Computed values

## amorphous oxide with a metal composition of In:Ga:Zn = 2:1:2, O atom (neighbours Zn at 1.96 Å (which has 4 O), In at 2.08 Å (5 O), In at 2.09 Å (6 O); 3.01 Å from the defect) at an O vacancy (charge 0; the missing O was bonded to 1 In and 2 Ga; nearest metals Ga at 1.6 Å, Ga at 1.6 Å, In at 2.7 Å, Ga at 3.2 Å and Zn at 3.3 Å), 1 eV broadening, energy scale calibrated to ZnO's measured peak
r2SCAN with a full core hole results
remark: such values missed their lab check; a learned potential made the glass
oxygen K-edge XAS onset (0.25 Mb cross-section threshold): 531.20 eV
intensity-weighted mean energy of the O K-edge absorption (528–548 eV): 538.32 eV
O K-edge XAS peak position (1st of 2 peaks): 532.4 eV
O K-edge NEXAFS peak energy (2nd peak out of 2): 537.9 eV